1. (100)-oriented polar orthorhombic hafnium oxide surface (Pca2_1, no. 29), 10.5 Å thick film: HSE06@PBE electron affinity 1.53 eV [observed: HfO2 (phase not stated): electron affinity = 2.7 eV]